Computed values

We ran r²SCAN on N on O's site next to Sc on Hf's site in HfZrO4 (space group Pc) (polar orthorhombic phase, Hf and Zr in alternate (001) planes, charge 0, at a 3-fold site of O, C1 symmetry, atom: the defect's N, with 1 O, 1 Hf, 1 Sc and 2 Zr as neighbours) and found that its single-atom spring constant k_max along the stiffest direction with all other atoms clamped is 23.2 eV/Å², its intermediate principal value of the onsite force-constant tensor Φii (all other atoms clamped) is 16.0 eV/Å² and its on-site force constant along the softest direction (all other atoms fixed) is 8.04 eV/Å².
When a complex of interstitial O and interstitial O (O_i–O_i) in monoclinic gallium sesquioxide (charge 0, at a 3-fold site of O, C1 but nearly Cs symmetry, atom: one of the defect's two O, with 1 O and 1 Ga as neighbours) is calculated with r²SCAN, the single-atom spring constant k_max along the stiffest direction with all other atoms clamped is 29.1 eV/Å², the intermediate principal value of the onsite force-constant tensor Φii (all other atoms clamped) is 13.0 eV/Å² and the on-site force constant along the softest direction (all other atoms fixed) is 2.34 eV/Å².